Calculated properties

Sr2MgZn4Sn3 (P-4m2) / r²SCAN / absorption of a small sphere in water (400 to 700 nm): 11 μm²/μm³ / absorption of a small sphere in water (700 to 1350 nm): 5.3 μm²/μm³
C2H14N2Nd2O16S4 (P21/c) / r2SCAN+rVV10 / hole mass (along c): 8.5 m_e / hole mass (along b): 36 m_e
FeRh$_{4}$Zn$_{2}$In (P4/mmm) / r²SCAN / colour CIELAB (L*): 80 / colour CIELAB (a*): 0.00 / colour CIELAB (b*): -1 / colour CIELAB (C*): 1
Pd$_{2}$RhO$_{4}$ (C2/m) / r²SCAN / nearest neighbours (Pd–O): 1.96 Å / nearest neighbours (Rh–O): 1.98 Å
Eu$_{2}$Ta$_{2}$O$_{7}$Cl$_{2}$ (C2/m) / r²SCAN / electrons per atom (filled shells, Eu 5d): 1.1 / band centre from the valence band top (filled shells, Eu 5d): -2.61 eV / electrons per atom (filled shells, Eu 4f): 6.2 / band centre from the valence band top (filled shells, Eu 4f): -1.00 eV / electrons per atom (filled shells, Ta 5d): 2.3 / band centre from the valence band top (filled shells, Ta 5d): -3.93 eV
ScNiZn$_{2}$ (F$\bar{4}$3m) / r²SCAN / mean Bader basin volume (Sc): 10.4 Å³ / mean Bader basin volume (Ni): 16.7 Å³ / mean Bader basin volume (Zn): 15.4 Å³
Ca2La3Sb3O14 (R-3m) / r²SCAN / r2SCAN gap without the coupling: 3.37 eV
Rb$_{5}$SiAs$_{3}$ (Pnma) / r2SCAN+rVV10 / elastic constant (C44): 10.1 GPa / elastic constant (C55): 7.7 GPa / elastic constant (C66): 11.0 GPa
K2NiF4-type Sr$_{2}$MnO$_{4}$ / r2SCAN+U / quadrupole coupling size (Mn): 29.3 MHz / highest NQR line (Mn): 8.78 MHz
LaScCu2Ge2 (P-3m1) / r²SCAN / field gradient Vzz (Ge): 1.90 ×10²¹ V/m² / field gradient's asymmetry (Ge): 0.00 / quadrupole coupling size (Ge): 8.99 MHz / highest NQR line (Ge): 1.50 MHz
KBiBeF$_{6}$ (P2$_{1}$/m) / r²SCAN / electrons per atom (filled shells, F 2p): 5.7 / band centre from the valence band top (filled shells, F 2p): -2.50 eV
C$_{18}$H$_{24}$CuN$_{6}$O$_{6}$ (P$\bar{1}$) / r2SCAN+rVV10 / site moments (Cu): 0.61 μB
BaCdCl$_{4}$ (P4/nbm) / r2SCAN+rVV10 / energy above hull: 32 meV/atom / cohesive energy: 3.66 eV/atom / density: 3.73 g/cm³
Hf6C5 (C2/m) / r²SCAN / mean Bader charge (Hf): 1.81 e / mean Bader charge (C): -2.17 e
CsAgNpSe$_{3}$ (Cmcm) / HSE / computed least direct gap: 1.72 eV
NICl (P2$_{1}$/c) / r2SCAN+rVV10 / nearest neighbours (N–N): 1.09 Å / nearest neighbours (I–Cl): 2.57 Å
NbCo$_{2}$Ir (Cmcm) / r²SCAN / states at Fermi level with spin-orbit coupling: 0.51 per eV per atom / cohesive energy with spin-orbit coupling: 5.78 eV/atom
monoclinic K3NaPu2O6 (C2/c) / r2SCAN shifted to the HSE06 gap / refractive index at long wavelengths: 1.90 / electronic permittivity: 3.62 / refractive index at 589 nm: 1.98 / birefringence at long wavelengths: 0.219 / birefringence at 589 nm: 0.314 / Abbe number: 10
MgIr$_{2}$Si (Cmcm) / r²SCAN / electrons per atom (filled shells, Ir 5d): 8.3 / band centre from the Fermi level (filled shells, Ir 5d): -3.30 eV / electrons per atom (filled shells, Si 3p): 2.9 / band centre from the Fermi level (filled shells, Si 3p): -5.24 eV
LaSc$_{2}$Pd$_{4}$Al (R$\bar{3}$m) / r²SCAN / absorption of a small sphere in water (400 to 700 nm): 24 μm²/μm³ / absorption of a small sphere in water (700 to 1350 nm): 4.4 μm²/μm³
CaAl$_{2}$Cl$_{8}$ (I4$_{1}$/acd) / r2SCAN+rVV10 / elastic constant (C11): 20.3 GPa / elastic constant (C12): 15.6 GPa / elastic constant (C13): 11.6 GPa / elastic constant (C33): 21.6 GPa / elastic constant (C44): 3.5 GPa / elastic constant (C66): 1.5 GPa
ZrFeSi$_{2}$ (Cmce) / r²SCAN / nearest neighbours (Fe–Si): 2.33 Å / nearest neighbours (Si–Si): 2.35 Å / nearest neighbours (Zr–Si): 2.72 Å
monoclinic NH4LuP2O7 (P2_1/c) / r2SCAN shifted to the HSE06 gap / refractive index at long wavelengths: 1.57 / electronic permittivity: 2.46 / refractive index at 589 nm: 1.58 / birefringence at long wavelengths: 0.016 / birefringence at 589 nm: 0.017 / Abbe number: 75
TiFeGa (P$\bar{6}$2m) / r²SCAN / volume: 14.1 Å³/atom
La5Ni2Pd5 (C2/m) / r²SCAN / field gradient Vzz (Ni): 5.29 ×10²¹ V/m² / field gradient's asymmetry (Ni): 0.47 / quadrupole coupling size (Ni): 20.7 MHz / highest NQR line (Ni): 10.7 MHz
V$_{14}$MoAl (P4/mmm) / r²SCAN / plasma frequency: 4.73 eV / rms Fermi velocity: 2.89 ×10⁵ m/s / resistivity times mean free path: 6.67 ×10⁻¹⁶ Ω m² / lowest plasma frequency: 4.67 eV / highest plasma frequency: 4.84 eV / resistivity times mean free path along best axis: 6.34 ×10⁻¹⁶ Ω m²
Ti$_{8}$Ta (I4/mmm) / r²SCAN / nearest neighbours (Ti–Ti): 2.90 Å / nearest neighbours (Ti–Ta): 2.91 Å
RuPdZnSn (Pmmm) / r²SCAN / mean interband ε2 from 800 to 2500 nm: 22
Na$_{3}$FeSe$_{3}$ (P2$_{1}$/c) / r²SCAN / mean spins with what they induce (Fe): 4.63 μB
LaPdSn$_{3}$ (I4mm) / r²SCAN / permittivity at 633 nm (ε1): -3.4 / permittivity at 633 nm (ε2): 26
MgMn2GaO6 (P1) / r2SCAN+U / magnetisation: 0.83 T
La5Tl3 (I4/mcm) / r²SCAN / net magnetic moment: 0.14 μB/atom